First-principles data

| crystal | symmetry | system | theory | remark | result |
|---|---|---|---|---|---|
| hexagonal Ga2S3 | - | native sulfur interstitial (S(i)) | r2SCAN with HSE06 band edges | - | number of unpaired spins in charge state +2 0.00; number of unpaired spins in charge state +1 1; number of unpaired spins in charge state 0 0.00; number of unpaired spins in charge state -2 0.00 |
| Cu2MgSiSe4 | Pmn21 | Al on Si's site, in the growth that favours it most | r2SCAN with HSE06 band edges | - | formation energy in the 0 charge state with the Fermi level at the valence band maximum 0.91 eV; formation energy in the -1 charge state with the Fermi level at the valence band maximum 1.02 eV |
| ordered CdSe0.2S0.8 | R3m, No. 160 | iron at the cadmium position (Fe(Cd)), Wyck. 3a, frac. coords. 0 0 0 | DFT-HSE06 | - | (+1/0) thermodynamic transition level above the valence band edge 0.49 eV; donor ionization energy (+1/0) 1.22 eV |
| IrTa(100) | Pmma, No. 51 | terminated by IrTa over IrTa | DFT-r2SCAN | - | surface formation energy 2.38 J m⁻² |
| TiMgN2(001) | I4_1/amd, No. 141 | terminated by N over MgTi | DFT-r2SCAN | - | vertical relaxation of surface nitrogen (negative towards the centre of the slab) 0.03 Å |
| ordered Cd0.6Zn0.4Te0.2Se0.8(100) | Imm2, No. 44 | terminated by Cd3Zn2TeSe4 over Cd3Zn2TeSe4, from the bulk band edges | DFT-HSE06 | - | CBM depth below vacuum 4.38 eV |
| ThCr2Si2-type Ir2HoSi2(001) | - | terminated by Ho over Si and, on the other side, terminated by Si over 2 Ir | DFT-r2SCAN | - | average surface formation energy 1.72 J m⁻²; half the trace of the mean surface stress tensor (tensile positive) 0.1 N/m |
| cubic Sc2O3 | Ia-3, No. 206 | vacancy-hydrogen pair (V(Sc)–H(i)) | PBE0 | the host may rearrange around v_Sc–H_i(+2); the host may rearrange around v_Sc–H_i(+1) | (+2/+1) thermodynamic transition level above the valence band edge 1.02 eV |
| CaIrZn3 | P4/nmm | (100) surface, ending in half a plane of Zn over CaIrZn | DFT-r2SCAN | - | vertical relaxation of surface zinc (negative towards the centre of the slab) -0.25 Å |
| wurtzite CdTe(21-30) | P6_3mc, No. 186 | terminated by CdTe over CdTe | r2SCAN+rVV10 | - | isotropic part of the surface stress tensor (positive for tension) 0.2 N/m |
| SnNiF6(10-11) | R-3, No. 148 | terminated by a half-occupied layer of Ni over F | r2SCAN+U | - | local magnetic moment of the topmost Ni atoms 1.71 μB |
| Y0.75Ca0.25TiO3 | Pnma, No. 62 | disordered solid solution | r2SCAN+U | - | average nearest-neighbor distance d(Y–O) 2.43 Å; average nearest-neighbor distance d(Ca–O) 2.50 Å |